DFT results

## (100)-oriented Si0.5Ge0.5 in the 2×1 dimer reconstruction with one chemisorbed H at every dimer atom, C atom (in C5H13AlO; bonded to 3 H and Al; one of 2 alike) of reacted AlMe2(OiPr) (inserted into a surface Ge-Si bond), surface coverage 0.82 nm⁻²
r2SCAN ΔSCF on r2SCAN+rVV10 geometries results
remark: not checked against measurements; one random arrangement of the alloy; other products may be lower
C 1s core-level shift (CLS) referenced to C coordinated by 3 H and Al in the free Al(CH3)2(OiPr) molecule: -1.57 eV
initial-state part of the C 1s shift (relative to C bonded to 3 H and Al in gaseous AlMe2(OiPr)): 0.02 eV
final-state (screening) part of the C 1s shift (relative to C bonded to 3 H and Al in gaseous AlMe2(OiPr)): -1.59 eV

## pair of neutral Cr and Ni atoms in vacuum, ΔE = E_pair − ΣE_atom, lowest electronic state identified
scalar-relativistic LDA results
remark: not checked against measurements
pair potential V(r) at r = 0.6 Å: 566.7 eV
pair potential V(r) at r = 0.7 Å: 309.2 eV
pair potential V(r) at r = 0.8 Å: 178.1 eV
pair potential V(r) at r = 0.9 Å: 104.7 eV
pair potential V(r) at r = 1 Å: 60.75 eV
pair potential V(r) at r = 1.1 Å: 34.60 eV

## free-standing HfO2 slab (parent phase: polar orthorhombic Pca21, orientation: (001), cation layers: 6), polar axis c, with 1 × (3 O replaced by 2 N) on each face per 26 Å² cell, faces named by its polarization as cut
r2SCAN+rVV10 results
remark: not checked against measurements; the film left that phase as it relaxed, and what it became depends on the search
interplanar spacing of cation planes 1 and 2, indexed from the surface the polarization points toward: 2.421 Å
interplanar spacing of cation planes 2 and 3, indexed from the surface the polarization points toward: 2.598 Å
interplanar spacing of cation planes 3 and 4, indexed from the surface the polarization points toward: 2.615 Å
interplanar spacing of cation planes 4 and 5, indexed from the surface the polarization points toward: 2.588 Å
interplanar spacing of cation planes 5 and 6, indexed from the surface the polarization points toward: 2.237 Å

## bare Pt(111), reaction Ru(tmm)(CO)3 → Ru(tmm)(CO)2* + CO* (Ru(tmm)(CO)3 = tricarbonyl(trimethylenemethane)ruthenium) at a full inhibitor layer of ethanol (bound by EtOH → C2H5O* + ½ H2; 4.2 per nm²), less one molecule per cell,, 1.67 nm² cell, gas at 10 Pa
transition-state theory on optB88-vdW//r2SCAN+rVV10 results
remark: not checked against measurements; from a constrained structure, not a true saddle; the top may be a constrained point on the way into the layer; with estimated vibrations
log10 of the first-order rate constant for reaction of the adsorbed species, in s⁻¹, at 250 °C: 2.0

## LaRuGe3 (space group I4mm), r2SCAN structure
r2SCAN results
average carrier speed at the Fermi level: 5.91 ×10⁵ m/s

## tetragonal (P42/nmc) ZrO2 with Si on 12.5% of the cation sites, stress-free, one quasi-random Zr28Si4O64 cell
HSE06 results
remark: not checked against measurements; the tetragonal cell is distorted, and is tetragonal only on average
calculated electronic band gap (counting any defect levels): 5.63 eV

## gas-phase dissociation WCl5(SMe2) → WCl4(SMe2) + Cl
PBE0-D3(BJ)//ωB97X-D3(BJ) results
remark: not checked against measurements
bond dissociation energy D_0: 2.66 eV

## Ga1 N1, Ir interstitial (Ir_i), μ_tot(q = +2) = 1 μB, μ_tot(q = +1) = 0 μB
r2SCAN results
remark: one charge is never the lowest (negative U); such energies were too low in their lab check
vertical emission energy for radiative electron capture at charge state +2: 1.30 eV
Franck-Condon photoionization energy for hole release from charge +2: 1.06 eV